DFT results

intermetallic Y2Co2RhPb (#12) was studied in LDA (VWN), where its DOS within ~0.2 eV of EF equals 1.051 states/eV per atom, its spin polarization P close to the Fermi level equals -23.81 % and its highest spin moment of any atom equals 0.250 μB.